Computed values

Q: What does GGA-PBEsol give for wurtzite magnesium oxide [P6$_3$mc, No. 186] (shear strain of +4.5% between the [11-20] and [1-100] directions)?
A: The E$_{strained}$ − E$_{unstrained}$ is 3.428 meV per atom and the τ is 2.021 GPa.

Q: What does GGA-PBE give for RuNiGeSi [P2$_1$, No. 4] (-0.5% uniaxial strain parallel to [010])?
A: The E$_{strained}$ − E$_{unstrained}$ is 0.165 meV per atom and the σ (uniaxial, tension positive) is -0.867 GPa.

Q: What does GGA-PBE give for NbRu [P4/mmm] (-1.2% uniaxial strain along [110]) (remark: doubtful)?
A: The E$_{strained}$ − E$_{unstrained}$ is 1.282 meV per atom.

Q: What does PET-OMat-S (machine-learned potential) give for In$_3$GaP$_4$ [Cm, No. 8] (biaxially strained by -0.75% in the (001) plane)?
A: The E$_{strained}$ − E$_{unstrained}$ is 1.006 meV per atom and the ⟨σ$_∥$⟩ (tension positive) is -0.867 GPa.

Q: What does CHGNet 0.3.0 (machine-learned potential) give for CaNi$_4$O$_8$ [R-3m, No. 166] (biaxially strained by -3.6% in the (0001) plane, cell otherwise fixed)?
A: The E$_{strained}$ − E$_{unstrained}$ is 14.85 meV per atom and the ⟨σ$_∥$⟩ (tension positive) is -4.998 GPa.

Task: estimate the SevenNet-l3i5 (machine-learned potential) result for Ba$_{10}$InAl$_{10}$Bi [Pmm2, No. 25] (biaxially strained by +1.6% in the (001) plane).
Answer: E$_{strained}$ − E$_{unstrained}$ 2.166 meV per atom and ⟨σ$_∥$⟩ (tension positive) 0.658 GPa

Q: What does GGA-PBEsol give for eta-AuSn$_4$ [Ccce, No. 68] (biaxially strained by -0.75% in the (001) plane) (remark: doubtful)?
A: The E$_{strained}$ − E$_{unstrained}$ is 1.185 meV per atom.

Q: What does CHGNet 0.3.0 (machine-learned potential) give for Ba$_3$WO$_6$ (tribarium tungstate) [R-3, No. 148] (biaxially strained by +1.6% in the (0001) plane)?
A: The E$_{strained}$ − E$_{unstrained}$ is 2.456 meV per atom and the ⟨σ$_∥$⟩ (tension positive) is 1.322 GPa.

Task: estimate the LDA result for Cu2PbO2 [C2/c] (+4.5% shear strain between [100] and [010]).
Answer: E$_{strained}$ − E$_{unstrained}$ 1.412 meV per atom and τ 0.727 GPa

Q: What does MACE-MPA-0 (machine-learned potential) give for MgZn$_2$O$_3$ [Cmc2$_1$, No. 36] (shear strain of +1.5% between the [010] and [100] directions)?
A: The E$_{strained}$ − E$_{unstrained}$ is 0.354 meV per atom and the τ is 0.614 GPa.

Q: What does SevenNet-0+D3(BJ) (machine-learned potential) give for wurtzite gallium phosphide (-1% uniaxial strain parallel to [11-20])?
A: The E$_{strained}$ − E$_{unstrained}$ is 0.517 meV per atom and the σ (uniaxial, tension positive) is -0.831 GPa.

Task: estimate the GFN1-xTB (tight binding) result for HfTi$_3$O$_8$ [Cmmm, No. 65] (biaxially strained by +0.5% in the (001) plane).
Answer: E$_{strained}$ − E$_{unstrained}$ 0.367 meV per atom and ⟨σ$_∥$⟩ (tension positive) 1.247 GPa

Q: What does GFN1-xTB (tight binding) give for a sheet of WSSe (under an in-plane biaxial strain of +1%)?
A: The E$_{strained}$ − E$_{unstrained}$ is 2.451 meV per atom and the mean in-plane 2D stress (positive = tensile) is 1.260 N/m.

Q: What does GGA-PBEsol give for ordered In$_{0.5}$Ga$_{0.5}$AlSe$_3$ [R3] (-1% [11$\bar{2}$0] uniaxial strain)?
A: The E$_{strained}$ − E$_{unstrained}$ is 0.682 meV per atom and the σ (uniaxial, tension positive) is -0.930 GPa.

Task: estimate the GGA-PBEsol result for In$_3$GaN$_4$ [Cm, No. 8] (biaxially strained by -1.2% in the (100) plane).
Answer: E$_{strained}$ − E$_{unstrained}$ 3.793 meV per atom and ⟨σ$_∥$⟩ (tension positive) -3.423 GPa

Task: estimate the PBE+D3(BJ) result for MoSTe [R3m, No. 160] (biaxially strained by +1.2% in the (0001) plane).
Answer: E$_{strained}$ − E$_{unstrained}$ 3.536 meV per atom and ⟨σ$_∥$⟩ (tension positive) 2.425 GPa